Calculated properties

Calculations on Pb4SSe2Te [R3m] (R3m chemical order, 10% hetero-pairs) with GGA-PBEsol yield an energy difference ΔE with respect to the R3m arrangement having 20% dissimilar-atom pairs of 0.659 meV atom⁻¹.